DFT results

1. monoclinic O2Zr [P21/c], complex formed by Hf on the Zr site and Nb on the Zr site, charge -1, spin 1, about C1 symmetry, nucleus: Nb with 7 O at 2.11 to 2.28 Å, part of the defect and with the most spin: HSE06 hybrid DFT (remark: transition-metal guests' couplings missed their lab check; much of the isotropic part may be the PAW potential's error; the PAW potential put a test molecule's isotropic part far off; the orbital term is left out, and may be large) smallest-magnitude principal value of the ⁹³Nb hyperfine tensor -202 MHz, ⁹³Nb HFC principal value (middle in magnitude) -255 MHz, largest-magnitude principal value of the ⁹³Nb hyperfine tensor -300 MHz, core spin-polarization correction to the Fermi-contact hyperfine parameter a_iso of ⁹³Nb -43.2 MHz
2. surface-fluorinated β-Ga2O3(010), 11.6 F nm⁻², ligand transfer F* + B(NMe2)3 → NMe2* + BF(NMe2)2, which hands NMe2 to a top Ga atom (originally bonded to 3 F and 2 O), 1.37 nm^2 surface supercell: HSE06-D3(BJ)//r2SCAN+rVV10 (remark: r2SCAN+rVV10 missed its lab check on barriers; a lower path may exist; a more strongly bound state lies off this path; the surface is metastable, as it has a lower form) E_a,overall (largest rise from any state to a later one, incl. desorption) 0.83 eV
3. H3O⁺-mediated Sn–O bond hydrolysis in Sn(OH)3–OSn(OH)3 (SnO2 cluster model) in aqueous solution, 1 M etchant, +3 explicit H2O, hydrolytic cleavage: ωB97M-V/C-PCM//B3LYP-D4 (remark: this method missed its lab check; the metal has fewer neighbors than in many solids, so may react far more easily than its film; the metal may hold too few waters; ωB97M-V's barriers on metals are below measured ones; forms with a further bridge, which can be much lower, were left out) Gibbs free energy barrier at 25 °C (largest rise from the reactants or any preceding minimum) 54.7 kJ mol⁻¹
4. threefold-coordinated C atom with one dangling bond and three Si neighbours, near the interface between Al2O3 and 4H-SiC(0001), 0.9 Å into the 4H-SiC from interface 2, the C face, (000-1), of 4H-SiC against Al2O3, total charge +1, reaction: among the atoms of C-H + H on an anion, a step that breaks C-H, C-Al, O-Al and O-H and forms C-H, C-H, O-Al, Al-O, O-Al, Al-H and Al-O: HISS (remark: one path at one site in one model; not checked against measurements) energy of the final state relative to the initial state 0.99 eV
5. (2×1)-reconstructed Si(100) surface with one Si–OH and one Si–H per dimer, all Si–OH on the same side of the row, surface Si atom (bonded to H and 2 Si, and to C of the adsorbate; 1.4 Å below the adsorbate-free surface's top heavy atom) beside reacted HCHO (inserted into a surface Si-Si bond), coverage 0.85 × 10¹⁴ cm⁻²: r2SCAN+rVV10 (remark: the surface is metastable, as it has a lower form; other products may be lower) interatomic distance between bonded Si and H atoms 1.50 angstrom, Si-Si bond length (min) 2.34 angstrom, largest bonded Si–Si distance 2.36 angstrom, r(Si_surf–C_ads) 1.92 angstrom
6. molybdenum silicide (MoSi2) [I4/mmm], freestanding NW (wire axis ∥ [110], D = 2 nm), 106 atoms per unit cell, composition Mo36Si70, T = 300 K, transport along the wire axis: RPBE on rescaled r2SCAN geometries (remark: not checked against measurements; functionals differ widely on its moments; its moments gain little, and may vanish with more k-points; the k-mesh may miscount a channel) ballistic conductance at E − E_F = -0.2 eV 7.97 G₀, ballistic conductance at E − E_F = -0.1 eV 8.60 G₀, ballistic conductance at E − E_F = +0.1 eV 11.6 G₀, ballistic conductance at E − E_F = +0.2 eV 10.6 G₀
7. AlHI2* → AlHI* + I* step on Al-terminated D0₂₃-ZrAl3(110): optB88-vdW//rev-vdW-DF2 (remark: this method puts whole depositions too far uphill) ΔE_rxn (species adsorbed separately) 0.11 eV
8. WC [P-6m2], free-standing 1.59 nm diameter [0001] nanowire, 54 atoms per repeat, as W27C27, 300 K, current along the wire: RPBE on rescaled r2SCAN geometries (remark: not checked against measurements; functionals differ widely on its moments) ballistic conductance at E − E_F = -0.2 eV 18.7 G₀, ballistic conductance at E − E_F = -0.1 eV 19.6 G₀, ballistic conductance at E − E_F = +0.1 eV 17.5 G₀, ballistic conductance at E − E_F = +0.2 eV 17.2 G₀